Simulation summary

According to r2SCAN, an ultrathin sheet of WSe2 (remark: doubtful: it includes the strain energy of another functional's geometry) has an E_form of -0.61 eV per atom.

At the PBE level, Cr3Si-type NiV3 (remark: doubtful: it includes the strain energy of another functional's geometry) shows an E_form of -0.15 eV per atom.

According to GW (G0W0 from PBE), Mo2SSe3 (space group P3m1) has a calculated electronic band gap of 1.06 eV.

According to RPBE, ordered TaAs0.5P0.5 (space group No. 44) has an average volume per atom of 17.1 Å³ per atom.

At the PBE level, Co4WTi (space group No. 216) shows a near-Fermi-level density of states (DOS, window half-width ≈ 0.4 eV) of 1.612 states/eV per atom, a DOS spin polarization near E_F of -9.79 % and a max. atomic spin moment m_s of 0.412 Bohr magnetons.

According to r2SCAN, NbScO4 (space group No. 65) has an E_form of -3.31 eV per atom.

At the PBEsol level, InPdNiAu (space group No. 156) shows a calculated electronic band gap of 0.00 eV.

According to PBEsol, ordered PtGe0.25Si0.75 (space group No. 6) has an average bond length from Pt to its 10 closest atoms of 2.681 Å.

At the LDA level, ordered PdGe0.5Si0.5 (space group No. 26) shows a near-Fermi-level density of states (DOS, window half-width ≈ 0.4 eV) of 0.273 states/eV per atom.

According to PBE, ZnCd2Pd (space group No. 25) has an average volume per atom of 17.9 Å³ per atom.

At the PBEsol level, TaSb2 (space group No. 12) shows an average volume per atom of 22.1 Å³ per atom.

According to PET-OMat-S (machine-learned potential), Mo4Nb2WNi (space group No. 129) (m/n superlattice, m = 2, n = 2) has an average volume per atom of 15.9 Å³ per atom.